According to HSE06, BaCaF (P4/nmm, No. 129) has a calculated Eg of 0.00 eV. At the HSE06 level, V9O17 (P-1) shows a calculated Eg of 0.88 eV. At the r²SCAN level, Ba2Ru3O9 (I23, No. 197) shows a calculated Eg of 0.00 eV. At the HSE06 level, Cs3F5 (Fdd2, No. 43) shows a calculated Eg of 2.52 eV. According to HSE06, NaAlSi3O8 (Pc) has a calculated Eg of 6.94 eV. At the HSE06 level, Zn2(O2)F4 (Cm) shows a calculated Eg of 4.55 eV. According to HSE06, Tb6PuO12 (R-3, No. 148) (remark: 4f levels left out) has a calculated Eg of 2.72 eV. At the HSE06 level, PbAlO(AsO4) (C2/c, No. 15) shows a calculated Eg of 4.55 eV. At the HSE06 level, Ho6BiO12 (R-3) (remark: 4f levels left out) shows a calculated Eg of 0.00 eV. At the GW (G0W0@r2SCAN) level, Ag3In(PO4)2 (C2/m) shows a calculated Eg of 3.56 eV. At the r2SCAN+U level, Tl3UI7 (P1, No. 1) shows a calculated Eg of 1.01 eV. According to r2SCAN+rVV10, LiCrP2Se6 (C2) has a calculated Eg of 1.42 eV.